| crystal | symmetry | functional | result |
|---|---|---|---|
| La3Te4 | I-43d | PBEsol | density ρ 7.13 g/cm^3; decomposition energy ΔE_d (compound minus competing phases) -17 meV/atom; N(E_F) 0.89 per eV per atom |
| VW | Pm-3m | r2SCAN | density ρ 13.53 g/cm^3; decomposition energy ΔE_d (compound minus competing phases) 2 meV/atom; E_coh 6.40 eV per atom; N(E_F) 0.86 per eV per atom |
| YP5 (yttrium pentaphosphide) | P21/m | r²SCAN+rVV10 | density ρ 3.34 g/cm^3; E_coh 4.34 eV per atom |
| Gd4SnSe3 | R-3m | HSE06 | density ρ 7.72 g/cm^3; decomposition energy ΔE_d (compound minus competing phases) 53 meV/atom |
| Ca2(Se2O5)(SeO3) | P-1 | r2SCAN | density ρ 3.78 g/cm^3; decomposition energy ΔE_d (compound minus competing phases) -9 meV/atom; E_coh 4.41 eV per atom |
| Ag3Hf2F14 | P-1 | r2SCAN | density ρ 5.60 g/cm^3; decomposition energy ΔE_d (compound minus competing phases) 25 meV/atom; E_coh 4.52 eV per atom |
| ZnBeGe2N4 | I-42m | r2SCAN | density ρ 5.64 g/cm^3; decomposition energy ΔE_d (compound minus competing phases) 35 meV/atom; E_coh 4.54 eV per atom |
| Ba3SrTi4O12 | I4mm | r2SCAN | density ρ 5.77 g/cm^3; decomposition energy ΔE_d (compound minus competing phases) 6 meV/atom; E_coh 6.45 eV per atom |
| Pt2Si3 | P63/mmc | r2SCAN | density ρ 9.91 g/cm^3; decomposition energy ΔE_d (compound minus competing phases) 17 meV/atom; E_coh 5.61 eV per atom; N(E_F) 0.24 per eV per atom |
| Y3N2 | R-3m | r2SCAN | density ρ 5.29 g/cm^3; decomposition energy ΔE_d (compound minus competing phases) 31 meV/atom; E_coh 5.92 eV per atom; N(E_F) 0.40 per eV per atom |
| TaCoSi | Pnma | r2SCAN | density ρ 11.38 g/cm^3; decomposition energy ΔE_d (compound minus competing phases) -119 meV/atom; E_coh 6.46 eV per atom; N(E_F) 0.22 per eV per atom |
| Zr4Ir | I4/m | r2SCAN | density ρ 8.88 g/cm^3; decomposition energy ΔE_d (compound minus competing phases) 59 meV/atom; E_coh 6.38 eV per atom; N(E_F) 1.03 per eV per atom |